Computed values

compound & symmetry & method & remark & DOS within ~0.4 eV of E$_{F}$ [states/eV per atom] \\
\hline
trigonal Pt$_{5}$SSe$_{9}$ & #156 & rVV10 & doubtful & 0.296 \\